Simulation summary

Crystal	System	Functional	Remark	Principal ⁹¹Zr hyperfine value (smallest in size) [MHz]	Principal ⁹¹Zr hyperfine value (middle in size) [MHz]	Principal ⁹¹Zr hyperfine value (largest in size) [MHz]
monoclinic ZrO₂	La on the Zr site complexed with an O monovacancy (LaZr–VO), charge +2, spin 1/2, on the O site with 3 Zr at a mean 2.09 Å, about C1 symmetry, nucleus: Zr with 6 O at 1.98 to 2.15 Å, 2.15 Å from the atom with the most spin	DFT-HSE06	the isotropic part is numerically unsure by about 3 MHz; the isotropic part lacks core polarization	12.0	12.6	13.3